DFT results

With LAK, we obtain for WGeSi in I4mm a density of states within about 0.2 eV of the Fermi energy of 0.082 states/eV per atom.
Calculations on monoclinic AgPO₂H₂ in C2/m, monoclinic with r2SCAN+rVV10 yield a theoretical direct gap Eg,dir of 2.966 eV.
Experimentally, NaBO2 (R-3c) has a formation enthalpy of -977 kJ/mol, or -2.531 eV/atom (298 K). Calculations on NaBO2 in P21/c with SevenNet-l3i5 (machine-learned potential) yield a formation energy per atom of -2.25 eV atom⁻¹.
Calculations on fluorite-type LuH2 in Fm-3m with DFT-r2SCAN yield a density of states within about 0.2 eV of the Fermi energy of 0.182 states/eV per atom and an average band velocity magnitude at EF of 7.671 10⁵ m/s.